Calculated properties

According to ωB97M-V//ωB97X-D3(BJ), the gas-phase dissociative electron attachment e⁻ + SiMe3(SH) → SiMe3⁻ + SH (remark: not checked against measurements) has a thermochemical threshold energy at 0 K of 3.20 eV.
According to ωB97M-V//ωB97X-D3(BJ), the gas-phase reaction e + Cu(NH2) → NH2⁺ + Cu + 2e (remark: not checked against measurements) has a thermochemical threshold energy at 0 K of 13.68 eV.
At the CCSD(T)//ωB97X-D3(BJ) level, the gas-phase dissociative electron attachment e⁻ + NbO(OH)2 → NbO(OH)⁻ + OH (remark: not checked against measurements; some of this molecule's thresholds have a large triples correction; a ground state's spin is unsure) shows a thermochemical threshold energy at 0 K of 4.30 eV.
At the r2SCAN-D4//ωB97X-D3(BJ) level, dissociative ionization of gas-phase InI2 by electron impact to give InI⁺ + I + 2e⁻ (remark: not checked against measurements) shows a thermochemical threshold energy at 0 K of 9.90 eV.